We ran HLE17 on SnAu3Sr4 (No. 25) and found that its density of states within about 0.2 eV of the Fermi level is 0.669 states/eV per atom.

We ran hybrid DFT (HSE06) on Cu2YAl (No. 225) (at the lattice parameters of AlYAg2) and found that its density of states within about 0.2 eV of the Fermi level is 0.320 states/eV per atom and its mean Fermi velocity is 7.690 10⁵ m/s.

We ran DFT (r2SCAN) on Al2CuRuCo (No. 99) (+1.8% shear, axes [001] and [100]) and found that its density of states within about 0.2 eV of the Fermi level is 0.661 states/eV per atom, its energy relative to the unstrained cell is 1.705 meV/atom and its shear stress is 2.468 GPa.

We ran DFT (LDA) on RhZr3 (No. 223) and found that its density of states within about 0.2 eV of the Fermi level is 1.186 states/eV per atom.